Calculated properties

- Ag₂B₄O₇ (P1̄): r2SCAN mean Bader charge (Ag) 0.71 e, mean Bader charge (B) 2.43 e, mean Bader charge (O) -1.59 e